DFT results

According to r²SCAN, Sr6AlRu2O12 (C2/m) has a F_vib(50 K) of 56 meV/atom, a F_vib(100 K) of 54 meV/atom, a F_vib(200 K) of 43 meV/atom, a F_vib(298 K) of 24 meV/atom, a F_vib(600 K) of -74 meV/atom and a F_vib(1000 K) of -260 meV/atom.
At the r2SCAN+U level, Ni2HfSnO6 (R3) shows a F_vib(50 K) of 66 meV/atom, a F_vib(100 K) of 64 meV/atom, a F_vib(200 K) of 56 meV/atom, a F_vib(298 K) of 41 meV/atom, a F_vib(600 K) of -43 meV/atom and a F_vib(1000 K) of -211 meV/atom.
At the r2SCAN+rVV10 level, o'-phosphorus pentoxide shows a F_vib(50 K) of 107 meV/atom, a F_vib(100 K) of 106 meV/atom, a F_vib(200 K) of 100 meV/atom, a F_vib(298 K) of 89 meV/atom, a F_vib(600 K) of 25 meV/atom and a F_vib(1000 K) of -108 meV/atom.
At the r2SCAN+U level, MgNiSiO4 (Pnma) shows a F_vib(50 K) of 84 meV/atom, a F_vib(100 K) of 84 meV/atom, a F_vib(200 K) of 78 meV/atom, a F_vib(298 K) of 66 meV/atom, a F_vib(600 K) of -2 meV/atom and a F_vib(1000 K) of -146 meV/atom.
According to r²SCAN, Nd4Si3S12 (R3c) has a F_vib(50 K) of 44 meV/atom, a F_vib(100 K) of 40 meV/atom, a F_vib(200 K) of 25 meV/atom, a F_vib(298 K) of -1 meV/atom, a F_vib(600 K) of -119 meV/atom and a F_vib(1000 K) of -333 meV/atom.
According to r2SCAN+U, MnF4 (I41/a) has a F_vib(50 K) of 64 meV/atom, a F_vib(100 K) of 62 meV/atom, a F_vib(200 K) of 53 meV/atom, a F_vib(298 K) of 35 meV/atom, a F_vib(600 K) of -55 meV/atom and a F_vib(1000 K) of -231 meV/atom.
According to r²SCAN, ordered Mg0.25Cd0.25Zn0.5O (I-42m) has a F_vib(50 K) of 60 meV/atom, a F_vib(100 K) of 58 meV/atom, a F_vib(200 K) of 47 meV/atom, a F_vib(298 K) of 28 meV/atom, a F_vib(600 K) of -67 meV/atom and a F_vib(1000 K) of -249 meV/atom.
According to r2SCAN+rVV10, lead hydroxychloride (C2/m) has a F_vib(50 K) of 99 meV/atom, a F_vib(100 K) of 94 meV/atom, a F_vib(200 K) of 76 meV/atom, a F_vib(298 K) of 49 meV/atom, a F_vib(600 K) of -70 meV/atom and a F_vib(1000 K) of -279 meV/atom.
At the r²SCAN level, ScCu2 (I4/mmm) shows a F_vib(50 K) of 30 meV/atom, a F_vib(100 K) of 26 meV/atom, a F_vib(200 K) of 7 meV/atom, a F_vib(298 K) of -23 meV/atom, a F_vib(600 K) of -159 meV/atom and a F_vib(1000 K) of -398 meV/atom.
At the r2SCAN+U level, DyNi(SO4)(OH)3 (Pnma) shows a F_vib(50 K) of 137 meV/atom, a F_vib(100 K) of 135 meV/atom, a F_vib(200 K) of 128 meV/atom, a F_vib(298 K) of 116 meV/atom, a F_vib(600 K) of 48 meV/atom and a F_vib(1000 K) of -89 meV/atom.
According to r²SCAN, EuRu2Si2 (I4/mmm) has a F_vib(50 K) of 42 meV/atom, a F_vib(100 K) of 39 meV/atom, a F_vib(200 K) of 25 meV/atom, a F_vib(298 K) of 0.0 meV/atom, a F_vib(600 K) of -115 meV/atom and a F_vib(1000 K) of -327 meV/atom.
At the r2SCAN+rVV10 level, montroydite (mercuric oxide) shows a F_vib(50 K) of 42 meV/atom, a F_vib(100 K) of 36 meV/atom, a F_vib(200 K) of 14 meV/atom, a F_vib(298 K) of -18 meV/atom, a F_vib(600 K) of -154 meV/atom and a F_vib(1000 K) of -393 meV/atom.
According to r²SCAN, Y5Si4 (P2_1/c) has a F_vib(50 K) of 33 meV/atom, a F_vib(100 K) of 30 meV/atom, a F_vib(200 K) of 13 meV/atom, a F_vib(298 K) of -15 meV/atom, a F_vib(600 K) of -142 meV/atom and a F_vib(1000 K) of -371 meV/atom.
According to r²SCAN, hafnium tetrafluoride (P2_1/c) has a F_vib(50 K) of 56 meV/atom, a F_vib(100 K) of 55 meV/atom, a F_vib(200 K) of 45 meV/atom, a F_vib(298 K) of 27 meV/atom, a F_vib(600 K) of -67 meV/atom and a F_vib(1000 K) of -248 meV/atom.
At the r2SCAN+rVV10 level, Ba3BPS7 (Pnma) shows a F_vib(50 K) of 44 meV/atom, a F_vib(100 K) of 40 meV/atom, a F_vib(200 K) of 21 meV/atom, a F_vib(298 K) of -8 meV/atom, a F_vib(600 K) of -134 meV/atom and a F_vib(1000 K) of -360 meV/atom.
According to r²SCAN, scandium vanadate (Cmcm) has a F_vib(50 K) of 75 meV/atom, a F_vib(100 K) of 74 meV/atom, a F_vib(200 K) of 66 meV/atom, a F_vib(298 K) of 52 meV/atom, a F_vib(600 K) of -28 meV/atom and a F_vib(1000 K) of -187 meV/atom.
At the r2SCAN+rVV10 level, GaPSe4 (I-4) shows a F_vib(50 K) of 33 meV/atom, a F_vib(100 K) of 28 meV/atom, a F_vib(200 K) of 7 meV/atom, a F_vib(298 K) of -24 meV/atom, a F_vib(600 K) of -163 meV/atom and a F_vib(1000 K) of -406 meV/atom.
At the r²SCAN level, Al(SO4)F (C2/c) shows a F_vib(50 K) of 99 meV/atom, a F_vib(100 K) of 98 meV/atom, a F_vib(200 K) of 93 meV/atom, a F_vib(298 K) of 82 meV/atom, a F_vib(600 K) of 17 meV/atom and a F_vib(1000 K) of -119 meV/atom.
At the r²SCAN level, AgAuF6 (R-3) shows a F_vib(50 K) of 43 meV/atom, a F_vib(100 K) of 39 meV/atom, a F_vib(200 K) of 20 meV/atom, a F_vib(298 K) of -8 meV/atom, a F_vib(600 K) of -133 meV/atom and a F_vib(1000 K) of -357 meV/atom.
At the r²SCAN level, Mg2Rh5GaB2 (P4/mbm) shows a F_vib(50 K) of 46 meV/atom, a F_vib(100 K) of 44 meV/atom, a F_vib(200 K) of 32 meV/atom, a F_vib(298 K) of 10 meV/atom, a F_vib(600 K) of -98 meV/atom and a F_vib(1000 K) of -298 meV/atom.
According to r²SCAN, Zr5AgSn3 (P6_3/mcm) has a F_vib(50 K) of 24 meV/atom, a F_vib(100 K) of 19 meV/atom, a F_vib(200 K) of -4 meV/atom, a F_vib(298 K) of -38 meV/atom, a F_vib(600 K) of -187 meV/atom and a F_vib(1000 K) of -445 meV/atom.
At the r2SCAN+U level, Ca2Cr3O8 (P-1) shows a F_vib(50 K) of 72 meV/atom, a F_vib(100 K) of 71 meV/atom, a F_vib(200 K) of 65 meV/atom, a F_vib(298 K) of 51 meV/atom, a F_vib(600 K) of -24 meV/atom and a F_vib(1000 K) of -179 meV/atom.
At the r²SCAN level, BaSc3(BO3)4 (R32) shows a F_vib(50 K) of 91 meV/atom, a F_vib(100 K) of 89 meV/atom, a F_vib(200 K) of 82 meV/atom, a F_vib(298 K) of 68 meV/atom, a F_vib(600 K) of -8 meV/atom and a F_vib(1000 K) of -159 meV/atom.
According to r²SCAN, Nd3Si2S8I (C2/c) has a F_vib(50 K) of 42 meV/atom, a F_vib(100 K) of 38 meV/atom, a F_vib(200 K) of 20 meV/atom, a F_vib(298 K) of -6 meV/atom, a F_vib(600 K) of -130 meV/atom and a F_vib(1000 K) of -351 meV/atom.
According to r²SCAN, ZrNF (P21/c) has a F_vib(50 K) of 65 meV/atom, a F_vib(100 K) of 64 meV/atom, a F_vib(200 K) of 55 meV/atom, a F_vib(298 K) of 38 meV/atom, a F_vib(600 K) of -48 meV/atom and a F_vib(1000 K) of -218 meV/atom.
According to r2SCAN+rVV10, copper tungsten sulfide (P-42m) has a F_vib(50 K) of 41 meV/atom, a F_vib(100 K) of 38 meV/atom, a F_vib(200 K) of 21 meV/atom, a F_vib(298 K) of -6 meV/atom, a F_vib(600 K) of -127 meV/atom and a F_vib(1000 K) of -346 meV/atom.
According to r²SCAN, Ga5P3Se3 (Pmm2) has a F_vib(50 K) of 38 meV/atom, a F_vib(100 K) of 35 meV/atom, a F_vib(200 K) of 18 meV/atom, a F_vib(298 K) of -8 meV/atom, a F_vib(600 K) of -131 meV/atom and a F_vib(1000 K) of -353 meV/atom.
At the r2SCAN+rVV10 level, Ba2SrCaSb2O (Immm) shows a F_vib(50 K) of 23 meV/atom, a F_vib(100 K) of 17 meV/atom, a F_vib(200 K) of -9 meV/atom, a F_vib(298 K) of -46 meV/atom, a F_vib(600 K) of -203 meV/atom and a F_vib(1000 K) of -471 meV/atom.
According to r²SCAN, K2P2O5F2 (C2/c) has a F_vib(50 K) of 79 meV/atom, a F_vib(100 K) of 76 meV/atom, a F_vib(200 K) of 62 meV/atom, a F_vib(298 K) of 42 meV/atom, a F_vib(600 K) of -55 meV/atom and a F_vib(1000 K) of -236 meV/atom.
According to r2SCAN+rVV10, Ag2CdSnTe3S (Cm) has a F_vib(50 K) of 19 meV/atom, a F_vib(100 K) of 11 meV/atom, a F_vib(200 K) of -20 meV/atom, a F_vib(298 K) of -63 meV/atom, a F_vib(600 K) of -237 meV/atom and a F_vib(1000 K) of -528 meV/atom.
According to r2SCAN+rVV10, AsP3 (Cm) has a F_vib(50 K) of 46 meV/atom, a F_vib(100 K) of 43 meV/atom, a F_vib(200 K) of 28 meV/atom, a F_vib(298 K) of 4 meV/atom, a F_vib(600 K) of -109 meV/atom and a F_vib(1000 K) of -317 meV/atom.
At the r²SCAN level, MgV4S8 (F-43m) shows a F_vib(50 K) of 47 meV/atom, a F_vib(100 K) of 45 meV/atom, a F_vib(200 K) of 34 meV/atom, a F_vib(298 K) of 14 meV/atom, a F_vib(600 K) of -89 meV/atom and a F_vib(1000 K) of -284 meV/atom.